{"compound": "clean Ta(110)", "system": "surface Ta atom (bonded to 10 Ta, and to O of the adsorbate; level with the adsorbate-free surface's top heavy atom; one of 3 alike) beside reacted acetic acid (split into C2H3O (on Ta) and OH (on Ta)), surface coverage 0.81 nm⁻²", "method": "r²SCAN+rVV10", "remark": "other products may be lower", "shortest bond length Ta-Ta [Å]": 2.77, "longest bond length Ta-Ta [Å]": 3.40, "bond length Ta-O (to the adsorbate) [Å]": 2.20}